{"compound": "hydroxylated monoclinic ZrO2(-111) surface with a bridging OH density of 4.5 nm⁻²", "system": "reaction O-H* + O-Zr(C5H5)(NMe2)2* → (O)2Zr(C5H5)(NMe2)* + HNMe2 (later ligand exchange; following O-H* + ZrCp(NMe2)3 → O-Zr(C5H5)(NMe2)2* + HNMe2; the grafted Zr is bonded to two O of the surface), periodic surface cell, 1.33 nm²", "method": "transition-state theory on RPBE//r2SCAN+rVV10", "remark": "r2SCAN+rVV10 missed its lab check on barriers; a higher saddle may lie on the way; may be largely strain", "log10 of the rate constant in s⁻¹ at 100 °C": 10.5, "log10 of the rate constant in s⁻¹ at 200 °C": 11.1, "log10 of the rate constant in s⁻¹ at 300 °C": 11.4, "log10 of the rate constant in s⁻¹ at 400 °C": 11.7}
{"compound": "β-silicon nitride", "space_group": "P63/m", "system": "silicon-site lanthanum (La_Si), q = -1, La relaxed off-site to a vacancy–interstitial-like geometry, no electron–phonon scattering, defect density 1e20 cm⁻³", "method": "PBEsol (partly with r2SCAN force constants) + T-matrix and Boltzmann transport", "remark": "the same calculation in r2SCAN missed its lab check on dopants that give free carriers; the defect's scattering is probably a little low; this method makes the pure crystal's conductivity far too high", "lattice thermal conductivity perpendicular to the c axis at room temperature [W m⁻¹ K⁻¹]": 38.5, "c-axis lattice thermal conductivity κ_L at room temperature [W m⁻¹ K⁻¹]": 63.9}
{"compound": "F on O's site in amorphous In-Ga-Zn oxide (In:Ga:Zn = 2:2:1)", "system": "at an O site originally bonded to In at 2.04 Å, In at 2.06 Å, In at 2.07 Å", "method": "HSE06", "remark": "a learned potential made the glass; not checked against measurements; one site in one model", "(+1/-1) defect level below the bottom of the conduction band [eV]": -0.68}
{"compound": "pristine NiSi(010) in the Pnma setting with b as the smallest lattice parameter", "system": "Si atom (bonded to H and 3 C) of intact adsorbed SiHMe3, θ = 0.89 nm⁻²", "method": "RPBE ΔSCF on r2SCAN+rVV10 geometries", "remark": "not checked against measurements; the thin slab distorts; the surface is metastable, as it has a lower form", "core-level Si 2p3/2 binding-energy shift (relative to Si bonded to H and 3 C in gaseous SiHMe3, after adding the adsorbate-free surface's work function) [eV]": -0.94}
{"compound": "the gas-phase reaction Zn(acac)2(NMe3) → Zn(acac)2 + NMe3", "system": "acac: acetylacetonato", "method": "a collision-limit estimate on ωB97M-V//PBE0-D3(BJ)", "remark": "not checked against measurements", "log10 of the upper limit to the high-pressure-limit rate constant (s⁻¹) at 200 °C": 11.7, "log10 of the upper limit to the high-pressure-limit rate constant (s⁻¹) at 300 °C": 12.8}
{"compound": "gaseous SiCl2BrI⁺", "system": "doublet, cation of: bromodichloroiodosilane", "method": "ωB97X-D3(BJ)", "Si partial atomic charge (Hirshfeld) [e]": 0.35, "Hirshfeld charge per Cl atom [e]": 0.03, "Br partial atomic charge (Hirshfeld) [e]": 0.16, "I partial atomic charge (Hirshfeld) [e]": 0.42, "Hirshfeld spin population ρ_spin(Si)": 0.01, "Hirshfeld spin population on each Cl atom": 0.00}
{"compound": "gaseous RuH2(PF3)2⁻", "system": "anion of: dihydridobis(trifluorophosphine)ruthenium", "method": "ωB97M-V//ωB97X-D3(BJ)", "2S+1 (ground state)": 2}
{"compound": "Sc3As2", "space_group": "Pnma", "system": "structure optimized with r2SCAN, axes chosen so that c > a > b", "method": "r2SCAN + spin-orbit coupling + Boltzmann transport with a constant mean free path", "remark": "not checked against measurements", "orbital contribution to the transverse MR ratio (3-axis avg., B·λ = 100 T·nm) [%]": 2.5, "orbital contribution to the transverse MR ratio (3-axis avg., B·λ = 1000 T·nm) [%]": 69, "longitudinal orbital magnetoresistance Δρ/ρ at Bℓ = 100 T nm, averaged over three axes [%]": 0.45, "longitudinal orbital magnetoresistance Δρ/ρ at Bℓ = 1000 T nm, averaged over three axes [%]": 8.4}
{"compound": "gas-phase reaction In(NEtMe)3 + H2O → In(NEtMe)2(OH) + HNEtMe", "method": "ωB97M(2)//PBE0-D3(BJ)", "remark": "not checked against measurements", "reaction enthalpy at 298 K [kJ mol⁻¹]": -25.0}
{"compound": "clean (100) surface of TiN", "system": "N atom (bonded to 2 H, and to Ti of the surface) of intact adsorbed NH2, θ = 0.86 nm⁻²", "method": "r2SCAN ΔSCF on r2SCAN+rVV10 geometries", "remark": "not checked against measurements", "initial-state N 1s binding energy shift (vs. N bound to 3 H in gaseous NH3, work function of the adsorbate-free surface added) [eV]": -1.14}
{"compound": "amorphous In-Ga-Zn oxide (In:Ga:Zn = 1:1:4)", "system": "Zn atom (bonded to 4 O; 3.69 Å from the defect) at interstitial H (charge -1; as a hydroxyl; nearest metals Zn at 2.3 Å, In at 2.6 Å, Ga at 2.7 Å, In at 2.8 Å and Ga at 2.8 Å)", "method": "HSE06 on r2SCAN geometries", "remark": "such values missed their lab check; a learned potential made the glass; it may ionize in a larger cell; metals trap two of the electrons, and in HSE06 such forms are almost never as stable as charge +1", "⁶⁷Zn C_Q [MHz]": 23.9}
{"compound": "gaseous TiH2Cl", "system": "name: chlorodihydridotitanium", "method": "ωB97M-V//ωB97X-D3(BJ)", "change in cation energy upon geometry optimization from the neutral structure (cation rearranges) [eV]": -1.79, "anion energy change on optimisation from the neutral molecule's geometry [eV]": -0.29}
{"compound": "reaction Ti(CH3)Cl3* + H* → Ti(CH3)Cl2* + HCl* on Si-terminated C54-TiSi2(111)", "method": "harmonic transition-state theory on r2SCAN+rVV10//rev-vdW-DF2", "remark": "the same calculation in rev-vdW-DF2 missed its lab check on barriers", "log10 of the forward rate coefficient in s⁻¹ per surface site at 200 °C, for unit coverages of the reactants": -3.3, "log10 of the forward rate coefficient in s⁻¹ per surface site at 300 °C, for unit coverages of the reactants": -0.2, "log10 of the forward rate coefficient in s⁻¹ per surface site at 400 °C, for unit coverages of the reactants": 1.9}
{"compound": "atomic H adlayer on Si-terminated Mo5Si3(110)", "system": "cell cross-section 1.01 nm^2", "method": "harmonic free energies on r2SCAN+rVV10//rev-vdW-DF2", "remark": "not checked against measurements; rough, and ignores reactions", "equilibrium coverage at 200 °C and 10 Pa H2 [per nm²]": 1.0, "equilibrium coverage at 300 °C and 10 Pa H2 [per nm²]": 0.0, "equilibrium coverage at 400 °C and 10 Pa H2 [per nm²]": 0.0}
{"compound": "dissociative electron capture by InH2(NH2) in the gas phase giving InH2 + NH2⁻", "method": "r2SCAN-D4//ωB97X-D3(BJ)", "remark": "not checked against measurements", "reaction threshold energy from thermochemistry at 0 K [eV]": 2.54}
{"compound": "a-InGaZnO4", "system": "O atom (neighbours Ga at 1.91 Å (which has 4 O), Zn at 1.93 Å (4 O), Zn at 2.13 Å (4 O), In at 2.18 Å (3 O); 2.52 Å from the defect) at an O vacancy (charge 0; the missing O was bonded to 3 In and 1 Zn; nearest metals In at 1.3 Å, In at 2.1 Å, Zn at 2.2 Å, In at 2.9 Å and Ga at 3.0 Å), 1 eV broadening applied, energy calibrant: measured ZnO peak", "method": "r2SCAN with half a core hole", "remark": "such values missed their lab check; a learned potential made the glass", "oxygen K-edge XAS onset (0.25 Mb cross-section threshold) [eV]": 531.70, "centroid energy of the O K-edge absorption spectrum between 528 and 548 eV [eV]": 538.70, "O K-edge absorption peak energy (single peak) [eV]": 537.8}
{"compound": "aqueous cleavage of the Ge-O bond of Ge(GeH3)3-OH (a cluster model of germanium) by HF2⁻", "system": "3 additional explicit water molecules, 1 M etchant, associative mechanism", "method": "r2SCAN-D4/SMD//B3LYP-D4", "remark": "this method missed its lab check", "ΔG‡ at 25 °C (maximum rise in G from the reactants or any prior minimum) [kJ mol⁻¹]": 46.7, "base-10 logarithm of the per-bond Eyring rate in s⁻¹ at 25 °C and an etchant concentration of 1 mol L⁻¹": 4.6}
{"compound": "the gas-phase ion-pair formation e⁻ + LaCl3(OH2) → LaCl2(OH2)⁺ + Cl⁻ + e⁻", "method": "r2SCAN-D4//ωB97X-D3(BJ)", "remark": "not checked against measurements", "reaction threshold energy from thermochemistry at 0 K [eV]": 7.19}
{"compound": "interstitial H in amorphous Ga-Zn oxide (Ga:Zn = 1:1)", "system": "mean over sites", "method": "HSE06 (relaxed in HSE06)", "remark": "a learned potential made the glass; not checked against measurements", "E_m,min for one proton hop to another O, q = +1 [eV]": 0.74}
{"compound": "zinc-blende aluminum arsenide", "space_group": "F-43m", "system": "arsenic-site tin (Sn_As)", "method": "r2SCAN with HSE06 band edges", "remark": "such peaks were too low in GaN; this method missed its lab check on levels", "emission maximum assuming radiative electron capture by a center of charge 0 [eV]": 0.88}
{"compound": "clean Ru(0001) surface", "system": "reaction MoO2Cl2 → MoOCl2* + O* at a full inhibitor layer of butylphosphonic acid (bound by BuPO3H2 → PC4H10O3* + ½ H2; 5.7 per nm²), simulation cell cross-section 1.57 nm²", "method": "optB88-vdW//r2SCAN+rVV10", "remark": "not checked against measurements; an inhibitor lifts off the surface, over an unknown barrier; includes a rearrangement of the surface; other bonds change too; the inhibitors move aside, over an unknown barrier; the reference layer relaxed to a lower form; the top may be a constrained point on the way into the layer", "saddle-point energy relative to the isolated reactants [eV]": 1.16, "inhibitor-induced shift in transition-state energy (inhibited minus uninhibited surface, each at its best site) [eV]": 3.63}
{"compound": "B-Y co-doped wurtzite AlN with 16.7% B and 16.7% Y on the cation sites", "system": "0 GPa, Al32B8Y8N48 quasirandom supercell, single configuration", "method": "r2SCAN+rVV10", "mean atomic charge of Al from Bader analysis [e]": 2.49, "mean atomic charge of B from Bader analysis [e]": 2.25, "mean atomic charge of Y from Bader analysis [e]": 1.99, "mean atomic charge of N from Bader analysis [e]": -2.37}
{"compound": "single Mg-for-Ni substitution 0.7 Å under the terminating Si plane of NiSi2(111)", "system": "Mg shifts off the site during geometry optimization", "method": "r2SCAN+rVV10 on rescaled rev-vdW-DF2 geometries", "remark": "the same calculation in rev-vdW-DF2 missed its lab check on pure metals", "ΔE for host + Mg(s) → host with Mg replacing one Ni + Ni(s, ferromagnetic) [eV]": 1.85}
{"compound": "the intermediate in the aqueous cleavage of the Si-O bond of Si(OH)2-O in the ring Si(OH)2O(Si(OH)2O) (a cluster model of strained SiO2) by OH⁻", "system": "3 further explicit waters, etchant at 1 mol/L, associative path; at this point: adduct", "method": "B3LYP-D4/C-PCM", "internuclear distance of the scissile Si–O bond to the leaving group [Å]": 1.934}